initially bare Cu(111), after adsorbing 4.6 Cl per nm², 0.66 nm² cell
functional: r²SCAN+rVV10
remark: from a provisional projection
average Cl-Cu ICOHP for added Cl at an fcc hollow site bonded to 3 Cu: -1.23 eV
average ICOBI(Cl–Cu) (added Cl at fcc site, bound to 3 Cu): 0.17

Ta2 cluster adsorbed on monolayer MoS2, most stable structure located, not reacted with the substrate
functional: PBEsol
remark: the same calculation in r2SCAN+rVV10 missed its lab check; a much lower form may have been missed; rests on an intact structure that is metastable against reacting with the surface
average adatom–adatom binding energy per atom of the cluster, isolated-adatom reference (positive = attractive): 0.81 eV
energy required to detach a single atom from the cluster onto the bare surface as an isolated adatom: 1.62 eV
energy per atom relative to the bulk metal: 4.45 eV
Eb/n relative to isolated gas-phase atoms (positive = bound): 4.48 eV